one Ni atom on unsupported 1H-MoS2 monolayer at 4% biaxial tensile strain with a closest pair of S vacancies split between the two faces, relaxed adsorption geometry by r2SCAN+rVV10 (remark: this method missed its lab check) → distance from the sheet's mid-plane 1.64 Å
amorphous oxide with a metal composition of In:Ga:Zn = 3:1:1, O atom (bonded to 1 In, 1 Ga and 1 Zn; 2.97 Å from the defect) at an O vacancy holding one H (charge +1; as H on metal; the missing O was bonded to 2 In and 2 Zn; nearest metals Zn at 1.8 Å, In at 2.2 Å, Zn at 2.6 Å, In at 3.1 Å and Ga at 3.1 Å) by LAK on r2SCAN geometries (remark: such values missed their lab check; a learned potential made the glass) → quadrupole coupling C_Q of ¹⁷O 4.07 MHz
Ti2AlC [P63/mmc], interstitial H, most stable site, H next to 1 Al and 3 Ti by r2SCAN meta-GGA (remark: rough, from a coarse k-mesh) → relaxation volume -0.2 Å³
0.25 ML O(hcp)/Ru(0001)-(2×2), Cl atom (in Cl4Mo; bonded to Mo) of reacted MoCl5 (split into Cl4Mo (on Ru) and Cl (on Ru)), θ = 0.99 nm⁻² by PBEsol ΔSCF on r2SCAN+rVV10 geometries (remark: its lab check passed, but had no case like this; other products may be lower) → core-level Cl 2p3/2 binding energy (from the Fermi level, calibrated to one measured line) 197.50 eV